First-principles data

crystal, space group, case, method, remark, result
tetragonal hafnium(IV) silicate (HfSiO4), No. 141, "Mn replacing Hf, charge 0, spin 3/2, about C2v symmetry, nucleus: O with 1 Si at 1.60 Å and 1 Hf at 2.00 Å, 2.81 Å from the atom with the most spin, mean of 2 alike", HSE06, -, isotropic ¹⁷O hyperfine coupling a -1.58 MHz; axial ¹⁷O hyperfine coupling b (A∥ = a + 2b) -1.18 MHz; quadrupole coupling eQVzz/h of ¹⁷O -3.53 MHz; field-gradient asymmetry η 0.12; net spin on the atom (in its Voronoi cell) 0.013 electrons; net s spin on the atom (in its PAW sphere) 0.001 electrons
gas-phase ion-pair formation e⁻ + Sc(NH2)(NEtMe)2 → Sc(NEtMe)2⁺ (rearranged) + NH2⁻ + e⁻, -, -, ωB97M-V//ωB97X-D3(BJ), not checked against measurements, thermochemical threshold energy at 0 K 8.50 eV